Computed values

YTlSTe [R3m, rhombohedral] was studied in PBEsol (remark: doubtful: two programs disagree under PBEsol), where its κ_L along the c axis at 300 K equals 0.751 W/mK.
Within PBEsol, LiCaP [P63/mmc] is found to have an incompressibility of 53 GPa.
Within r²SCAN, Cd4SSe3 [R-3m] is found to have a lowest optical phonon frequency at Γ (imaginary shown as negative) of -44.45 cm⁻¹.
Within HSE06, Ir3In2Al [P4/mmm, tetragonal] (+2.4% equibiaxial strain in (001)) is found to have an average DOS within approximately ±0.2 eV of the Fermi level of 0.258 states/eV per atom, a strain energy of 14.25 meV per atom and a mean in-plane normal stress in the tension-positive convention of 5.582 GPa.